Within r²SCAN, As₃Ba₂Mn₂Sb [Imm2, no. 44] is found to have a magnetic moment of 0.00 Bohr magnetons per atom. KOH·2H₂O [P4mm, no. 99] was studied in PBEsol, where its mass per unit volume equals 1.87 g/cm3.